Calculated properties

DFT-PBEsol gives Mg6SiCTe2 in Fm-3m (remark: doubtful: the cell and its end members may not have kept one structure) a mixing energy relative to Mg3CTe and Mg3SiTe in the Pm-3m structure of -32.51 meV/atom.